cubic WN (Pm-3m), Cd incorporated on the N sublattice by optB86b-vdW on r2SCAN geometries (remark: not checked against measurements) -> Cd impurity formation energy, referenced to bulk Cd and N2 5.59 eV